Simulation summary

Q: What does DFT-PBEsol give for PtCa2H4 (I4/mmm, no. 139)?
A: The bulk modulus B_0 is 59 GPa.

Q: What does MACE-MPA-0+D3(BJ) (machine-learned potential) give for MgBa2SeO6 (Fm-3m, no. 225)?
A: The bulk modulus B_0 is 133 GPa.

Task: estimate the MACE-MPA-0 (machine-learned potential) result for ordered Sn0.5Ge0.25Si0.25 (P-4m2, no. 115).
Answer: bulk modulus B_0 62 GPa

Task: estimate the PET-OMat-S (machine-learned potential) result for TiHfSi (P-62m, no. 189).
Answer: bulk modulus B_0 138 GPa

Task: estimate the DFT-PBEsol result for FeInAl2 (I4/mmm).
Answer: bulk modulus B_0 119 GPa

Q: What does vdW-DF3-opt2 give for WVNbTi (F-43m, no. 216)?
A: The bulk modulus B_0 is 191 GPa.

Task: estimate the PET-OMat-S (machine-learned potential) result for AlCuNiZr (P-3m1, no. 164).
Answer: bulk modulus B_0 133 GPa

Q: What does SevenNet-0 (machine-learned potential) give for ZnAg2F4 (I-4, no. 82)?
A: The bulk modulus B_0 is 17 GPa.

Q: What does SevenNet-l3i5 (machine-learned potential) give for Zn2LaBaSi2 (P-3m1, no. 164)?
A: The bulk modulus B_0 is 56 GPa.

Q: What does DFT-PBEsol give for strontium gallate (P2_1/m, no. 11)?
A: The bulk modulus B_0 is 135 GPa.

Q: What does DFT-HSE06 give for Ag2NaCl3 (I4/mmm, no. 139)?
A: The bulk modulus B_0 is 36 GPa.

Q: What does PET-OMat-S (machine-learned potential) give for Sc6AlN7 (R-3)?
A: The bulk modulus B_0 is 198 GPa.

Q: What does DFT-PBEsol give for Li2Au4YLa5 (I4mm, no. 107)?
A: The bulk modulus B_0 is 46 GPa.

Q: What does PET-OMat-S (machine-learned potential) give for ZnCo4 (I4/m, no. 87)?
A: The bulk modulus B_0 is 172 GPa.

Task: estimate the PET-OMat-S (machine-learned potential) result for Al5NPAs3 (Cm, no. 8).
Answer: bulk modulus B_0 80 GPa

Task: estimate the DFT-PBEsol result for ScSb2Se2S2Br (C2/m).
Answer: bulk modulus B_0 33 GPa

Q: What does PET-MAD-S 1.6 (machine-learned potential) give for TiCu3LiS4 (P-43m, no. 215)?
A: The bulk modulus B_0 is 55 GPa.

Task: estimate the MACE-MPA-0 (machine-learned potential) result for TiVGaAl (Pmmm).
Answer: bulk modulus B_0 135 GPa

Task: estimate the DFT-PBEsol result for LaAsO3 (R3m, no. 160).
Answer: bulk modulus B_0 52 GPa

Q: What does HSE06+D3(BJ) give for ordered InSe0.5S0.5 (P2/m, no. 10)?
A: The bulk modulus B_0 is 34 GPa.

Q: What does MACE-MPA-0 (machine-learned potential) give for NbInO2 (R-3m)?
A: The bulk modulus B_0 is 116 GPa.

Task: estimate the EAM (force field) result for FeW5 (P4/mmm, no. 123).
Answer: bulk modulus B_0 270 GPa

Task: estimate the DFT-PBEsol result for AgTaPt2 (Pmm2).
Answer: bulk modulus B_0 237 GPa

Q: What does DFT-PBEsol give for BaAu2Ni (R-3m)?
A: The bulk modulus B_0 is 64 GPa.

Task: estimate the DFT-PBEsol result for Zn3Ir2 (P-3m1, no. 164).
Answer: bulk modulus B_0 161 GPa

Q: What does PET-MAD-S 1.6 (machine-learned potential) give for InGa2Al2N5 (Imm2)?
A: The bulk modulus B_0 is 184 GPa.

Task: estimate the PET-OMat-S (machine-learned potential) result for SnSiC (P-3m1, no. 164).
Answer: bulk modulus B_0 90 GPa

Task: estimate the rVV10 result for ordered ZrS1.5Te0.5 (P3m1, no. 156).
Answer: bulk modulus B_0 35 GPa

Task: estimate the CHGNet 0.3.0 (machine-learned potential) result for SbScO3 (R3m, no. 160).
Answer: bulk modulus B_0 38 GPa

Task: estimate the DFT-HSE06 result for Fe2BaC2 (I4/mmm, no. 139).
Answer: bulk modulus B_0 134 GPa

Task: estimate the DFT-PBEsol result for ordered Sr2Zn0.5Mg0.5 (P4/mmm, no. 123).
Answer: bulk modulus B_0 18 GPa

Q: What does DFT-r2SCAN give for BiPdCa (F-43m, no. 216)?
A: The bulk modulus B_0 is 63 GPa.